{"compound": "bare (111) face of platinum", "system": "reaction [C5H4N]* + MoCl5 → Cl* + [C5H4N]MoCl4* at a full inhibitor layer of pyridine (bound by pyridine → C5H4N* + ½ H2; 4.2 per nm²), 1.67 nm² cell, gas at 10 Pa", "method": "transition-state theory on r2SCAN+rVV10", "remark": "not checked against measurements; each molecule is taken to wait as the bound ion; from a constrained structure, not a true saddle; the adsorbed precursor is ionized, so this holds only at about one per cell; the product can fall back, so it assumes a further step that takes 1 s; with estimated vibrations", "log10 of the net rate per site in s⁻¹, ignoring competing reactions (250 °C)": -14.0, "log10 of the net rate per site in s⁻¹, ignoring competing reactions (400 °C)": -11.0, "log10 of the net rate per site in s⁻¹, ignoring competing reactions (550 °C)": -9.3}